Simulation summary

TlCu4Se3 (space group Pnnm, No. 58); r2SCAN; volume: 19.6 Å³/atom
thorium(IV) nitride (Th3N4) (space group R-3m, No. 166); r2SCAN+rVV10; heat of formation: -1.90 eV/atom; vs measured: formation enthalpy = -309.6 kcal/mol (298 K, reaction bomb calorimetry)
Pr4PtP3 (space group Pm-3m, No. 221); r2SCAN; heat of formation: -1.52 eV/atom
Tl2HgSnS4 (space group I-42m, No. 121); HSE06; calculated direct gap E_g^dir: 1.50 eV
Tl2Cu2GeS4 (space group P2/c, No. 13); HSE06+D3; calculated electronic band gap: 1.40 eV
Cs2LiScCl6 (space group R-3m, No. 166); HSE06; calculated electronic band gap: 5.41 eV
AcPdGaSi2 (space group I4mm, No. 107), (1 0 0) surface plane; r2SCAN; electron work function: 3.73 eV
Si: silicon with 3 Ag and 1 H added, structure 93b381; our DFT code (PBEsol); ΔE vs. initial structure: -0.42 eV
KMg2InCl6 (space group P4/mmm, No. 123); r2SCAN+rVV10; net magnetic moment μ: 0.00 μB per atom
thorium monoarsenide (ThAs) (space group Pm-3m, No. 221); PBE; net magnetic moment μ: 0.00 μB per atom
Ca2AgSi2 (space group Cmcm, No. 63); a learned potential, on a structure that the potential relaxed and DFT didn't; equilibrium volume V_0 from ML force field relaxation only (no DFT relaxation): 22.61 Å³/atom; E_f (MLIP energy and geometry, not DFT-relaxed): -0.407 eV/atom; MLP-predicted formation energy with respect to competing phases for a structure relaxed by the MLP only, without DFT: 37 meV/atom
Be4Al5B11O28 (space group P1, No. 1); r2SCAN; volumetric mass density: 3.09 g/cm^3; E_hull (compound itself excluded from the hull): 30 meV/atom; cohesive energy of the solid: 6.61 eV/atom
bismuth trichloride (BiCl3) (space group P-3, No. 147); HSE06+D3; heat of formation: -1.10 eV/atom; vs measured: BiCl3 (phase not stated): formation enthalpy = -379.1 kJ/mol (298 K)
ThScSb (space group I4/mmm); r2SCAN+rVV10; maximum magnetic moment on an individual atom: 0.56 Bohr magnetons; μ_0M: 0.00 T; abs((N_↑ − N_↓)/(N_↑ + N_↓)) at E_F: 0.0 %; energy advantage of parallel spin alignment over the best alternative arrangement: -8 meV per magnetic atom
GdOCl (space group R-3m); r2SCAN; net magnetic moment μ: 0.00 μB per atom
crystal of CuGaSe2 grown at anion share 1, copper share 0.7 and a temperature of 950 °C, with magnesium doping of 10^18.5 per cm³; VASP (PBEsol with hybrid band edges) (remark: a lower limit); common logarithm of the solubility per cubic centimeter: 21.50
HfO2: polar orthorhombic HfO2 with 1 C and 1 Zr added, and 1 Hf and 2 O removed, in charge state +2, structure f53c7b; our DFT code (PBEsol); ΔE vs. initial structure: 0.24 eV
Cs2PdPt2O4 (space group C2/m, No. 12); r2SCAN+rVV10; volume: 20.2 Å³/atom
copper aluminum telluride (CuAlTe2) (space group I-42d, No. 122); r2SCAN+rVV10; volumetric mass density: 5.31 g/cm^3; E_hull (compound itself excluded from the hull): -32 meV/atom; cohesive energy of the solid: 3.62 eV/atom; vs measured: density = 5.5 g/cm³ (chalcopyrite)
KBiCo2O6 (space group P-31m, No. 162), spin-paired calculation; r2SCAN; calculated direct gap E_g^dir: 1.96 eV
F-Si(O)(O)-S-Si(O)-CH3 surface dimer strained by +1%; VASP (PBE, half hole); shift of the oxygen 1s core level: -0.89 eV; Si 2p core-level shift of the right atom: 1.24 eV
Ba5Cd4Zn6O15 (space group C2/m, No. 12); LDA; calculated direct gap E_g^dir: 1.56 eV
YCdF5 (space group C2/c, No. 15); r2SCAN; heat of formation: -3.56 eV/atom
rutile manganese dioxide; r2SCAN+U; volumetric mass density: 5.21 g/cm^3; vs measured: density = 5.2 g/cm³ (β, polianite, well-formed crystals)
WSe2: monolayer WSe2 with 3 Si added and 2 Se removed, structure 285c5d; r2SCAN; ΔE vs. initial structure: -1.62 eV
Nb Σ3(112) with two C; PBE; grain boundary energy (GBE): -0.398 J/m²; segregation energy E_seg: -0.501 eV per solute; embrittling potency ΔE_emb: -0.281 eV per solute; segregation energy of the least strongly bound solute atom: -0.643 eV
Y2Pt (space group Pnma, No. 62), point defect H_i; r2SCAN; E_bind (single H interstitial): 0.62 eV; ΔV on adding one H atom: 0.5 Å3; change in the cell's net magnetic moment due to a single hydrogen interstitial: 0.00 Bohr magnetons
tetragonal AgI (space group P4/nmm), interstitial H; the study of a defect (r2SCAN+rVV10, against HSE06's band edges, with one trapped carrier's self-interaction removed); defect formation enthalpy at mid-gap E_F under the growth conditions most favourable to the defect: 2.06 eV
CH2F2; our DFT code (PBE-D3); lattice binding energy: 26.7 kJ mol⁻¹; molar vol.: 33.7 cm³/mol; density (calc.): 1.54 g/cm^3
Th2PtCu3Sn4 (space group P-4m2, No. 115); PBE; net magnetic moment μ: 0.00 μB per atom
cubic perovskite cesium tin tribromide; r2SCAN+rVV10; heat of formation: -1.35 eV/atom
2.5% compressively strained H/Ge1Si2/H film with an electron sheet density of 2.2 × 10¹³ cm⁻²; VASP (PBE, rigid bands); Stark shift of E_g: 89 meV; gate voltage: 2.77 V; capacitive equivalent oxide thickness (CET): 1.67 nm